Task: estimate the hybrid DFT (HSE06) result for In₃GaAl₄N₂P₆ [Cm] (remark: doubtful: it includes the strain energy of another functional's geometry).
Answer: energy relative to the composition-weighted average of In₂Al₂NP₃ and Ga₂Al₂NP₃ in their P3m1 forms 38.48 meV per atom

Task: estimate the GFN1-xTB (tight binding) result for InGa₃Al₄N₂P₆ [Cm] (remark: doubtful: it includes the strain energy of another functional's geometry).
Answer: energy relative to the composition-weighted average of In₂Al₂NP₃ and Ga₂Al₂NP₃ in their P3m1 forms -1.731 meV per atom

Task: estimate the hybrid DFT (HSE06) result for InGaAl2NP3 [Cm] (remark: doubtful: it includes the strain energy of another functional's geometry).
Answer: energy relative to the composition-weighted average of In₂Al₂NP₃ and Ga₂Al₂NP₃ in their P3m1 forms -1.641 meV per atom